## infinite-layer NiLaO2, -1.6% (001) biaxial strain
LDA+U results
remark: doubtful
lowest optical-branch frequency at the BZ center (negative for an imaginary mode): 59.89 cm-1

## NbWTiC3 [Amm2]
LAK results
D(E) averaged from about 0.2 eV below to about 0.2 eV above EF: 0.599 states/eV per atom

## L12 zirconium trialuminide, pressure: 12 GPa
HISS results
D(E) averaged from about 0.2 eV below to about 0.2 eV above EF: 0.403 states/eV per atom
avg. Fermi velocity vF: 7.836 10⁵ m/s

## Ag4S3O3 [P1, No. 1], -2% (100) biaxial strain
r2SCAN meta-GGA results
maximum distance from Ag to its first-shell neighbors: 2.342 Å
strain component in the direction normal to (100): 3.929 %

## GaAl2As3 [I-4m2], +1.2% biaxial strain in the (110) plane
PET-OMAD-S (machine-learned potential) results
E_strain: 1.912 meV per atom
average in-plane stress (tensile positive): 1.125 GPa

## InCa2 [I4/mmm, No. 139]
optB88-vdW results
D(E) averaged from about 0.2 eV below to about 0.2 eV above EF: 0.655 states/eV per atom
avg. Fermi velocity vF: 5.752 10⁵ m/s

## TaAgSe3 [Cmcm, No. 63]
HSE06 hybrid DFT results
enthalpy of formation: -0.64 eV/atom

## SnCr2 [I4/mmm, No. 139]
PET-OMat-S (machine-learned potential) results
C44: 61.03 GPa
Poisson's ratio (Hill): 0.280
speed of sound (longitudinal, polycrystalline): 4.662 km s⁻¹
vt (polycrystal): 2.575 km s⁻¹
Debye temperature (elastic): 348.6 K

## In2Mg2Sr [I4/mmm, No. 139]
r2SCAN meta-GGA results
cell volume per atom: 28.4 Å3/atom

## BaAsF [Cmcm, No. 63], +2% (001) biaxial strain
DFT (PBEsol) results
remark: doubtful
D(E) averaged from about 0.2 eV below to about 0.2 eV above EF: 0.167 states/eV per atom

## PdCa2N2 [I4/mmm, No. 139]
DFT (PBEsol) results
phonon-limited basal-plane resistivity at 300 K: 36.93 micro-ohm cm
phonon-limited electrical resistivity ρc at 300 K: 35.23 micro-ohm cm
dimensionless electron–phonon coupling λel-ph: 0.389
electron MFP at 300 K: 4.995 nm

## PdSrSb [P-6m2, No. 187]
PET-OMAD-S (machine-learned potential) results
bulk modulus: 54 GPa